Simulation summary

When cleavage through a sheet of Co on Ru sites in the (0001) plane of Ru (P63/mmc) (5.26 Co per nm² or 1 per 3 primitive cells of the plane, neutral cell, cut between atomic planes 2.13 Å apart) is calculated with r²SCAN, the normal traction Tn at rigid opening δ = 2.2 Å is 6.97 GPa.

When cleavage through a sheet of Ti on Co sites in the (111) plane of cobalt disilicide (Fm-3m) (fluorite prototype, 2.05 Ti/nm² or 1 per 4 primitive cells in the plane, uncharged cell, cleavage between planes with d = 1.53 Å, Si outermost on both fracture surfaces) is calculated with r²SCAN, the normal traction Tn at rigid opening δ = 0.25 Å is 25.5 GPa, the normal traction Tn at rigid opening δ = 0.45 Å is 29.6 GPa, the normal traction Tn at rigid opening δ = 0.65 Å is 27.0 GPa, the normal traction Tn at rigid opening δ = 0.9 Å is 20.6 GPa, the normal traction Tn at rigid opening δ = 1.4 Å is 7.87 GPa and the normal traction Tn at rigid opening δ = 2.2 Å is 1.86 GPa.

We ran r²SCAN on cleavage through a sheet of Hf on Rh sites in the (111) plane of rhodium (Fm-3m) (Hf coverage 4.0 atoms nm⁻² or 1 per 4 primitive 1×1 cells, no net cell charge, cleavage through a 2.19 Å interlayer gap) (remark: r2SCAN probably overstates the clean faces' magnetism) and found that its normal traction Tn at rigid opening δ = 0.25 Å is 28.0 GPa, its normal traction Tn at rigid opening δ = 0.45 Å is 33.6 GPa, its normal traction Tn at rigid opening δ = 0.5 Å is 33.8 GPa, its normal traction Tn at rigid opening δ = 0.65 Å is 32.5 GPa, its normal traction Tn at rigid opening δ = 0.9 Å is 27.3 GPa and its normal traction Tn at rigid opening δ = 1.4 Å is 16.1 GPa.